Calculated properties

crystal	space group	case	method	result
strontium dithionate (SrS2O6)	#146	two-dimensional crystal, 4-layer slab	r2SCAN+D3(BJ)	computed minimum direct band gap 6.121 eV
ordered Ga0.125Al0.875Sb	#8	neutral Sb monovacancy (site 4 of 8), supercell of 32 atoms	r²SCAN	mean outward NN displacement Δr around the defect -0.276 Å; maximum host-atom displacement Δr_max 0.847 Å